Calculated properties

Calculations on a Zn atom (bonded to 5 O; 3.74 Å from the defect) at an O vacancy holding one H (charge +1; as H on metal; the missing O was bonded to 4 Zn; nearest metals Zn at 1.8 Å, Zn at 1.8 Å, Zn at 2.4 Å, Zn at 2.9 Å and Zn at 3.1 Å) in amorphous In-Zn mixed oxide with a molar In-to-Zn ratio of 1:5 with HSE06 on r2SCAN geometries (remark: such values missed their lab check; a learned potential made the glass) yield a nuclear quadrupole coupling constant C_Q of ⁶⁷Zn of 15.8 MHz. Calculations on interstitial H near the interface of SiO2 on the polar faces of 4H-SiC (4.1 Å into the amorphous SiO2 from interface 2, the C face, (000-1), of 4H-SiC against SiO2, bonded to 1 O at charge +1, bonded to 1 Si at charge -1) with DFT (r2SCAN) (remark: one site in one model; one charge is only metastable; the same calculation in HSE06 missed its lab check) yield a thermodynamic charge-state transition energy (+1/0) measured from the valence band top of 4H-SiC of 3.23 eV.